Simulation summary

| Formula | Theory | Remark | Reaction energy for separately adsorbed reactants and products [eV] |
|---|---|---|---|
| the reaction Si2H6* → 2 SiH3* on Mo(111) | rev-vdW-DF2 | not checked against measurements | -3.29 |